Computed values

We ran rSCAN on WPtSe4 (space group P2/m) and found that its electronic density of states near the Fermi level (within about 0.2 eV) is 0.482 states/eV per atom.
We ran DFT-r2SCAN on ZnGeP2 (space group R3m) and found that its electronic density of states near the Fermi level (within about 0.2 eV) is 0.091 states/eV per atom.
We ran DFT-PBE on GaSb3As4 (space group R3m, #160) (at the lattice parameters of GaIn3As4) and found that its electronic density of states near the Fermi level (within about 0.2 eV) is 0.419 states/eV per atom.
When InScSe2Te (space group R3m, #160) (at the lattice parameters of ScGaSe2Te) is calculated with PBE+D3(BJ) (remark: doubtful), the electronic density of states near the Fermi level (within about 0.2 eV) is 0.181 states/eV per atom.
We ran DFT-PBEsol on zirconium(III) nitride (space group P6_3/mmc, #194) (uniaxial strain ∥ [1-100]: -3%, transverse dimensions constant) and found that its electronic density of states near the Fermi level (within about 0.2 eV) is 0.278 states/eV per atom.
When Zn4P2S (space group P4/mmm, #123) is calculated with PBE+D3 (remark: doubtful), the electronic density of states near the Fermi level (within about 0.2 eV) is 0.285 states/eV per atom.
When ordered NbW0.5Mo0.5 (space group Pmm2, #25) ((001) biaxial strain, ε = +1%) is calculated with DFT-PBEsol, the electronic density of states near the Fermi level (within about 0.2 eV) is 0.621 states/eV per atom.
When C11b niobium disilicide is calculated with DFT (LDA), the electronic density of states near the Fermi level (within about 0.2 eV) is 0.314 states/eV per atom and the Fermi velocity averaged over the Fermi surface is 6.781 10⁵ m/s.